Simulation summary

a-InGaZnO₄ (cooling rate 3 K/ps), O atom (bonded to 1 In, 1 Ga and 2 Zn; 3.96 Å from the defect) at interstitial H (charge -1; as H on metal; nearest metals Zn at 1.7 Å, In at 2.0 Å, Ga at 2.4 Å, Zn at 3.0 Å and Ga at 3.1 Å); r²SCAN (remark: such values missed their lab check; a learned potential made the glass; usually not the lowest form at this charge); ¹⁷O QCC (C_Q) 3.26 MHz; quadrupole asymmetry parameter η 0.33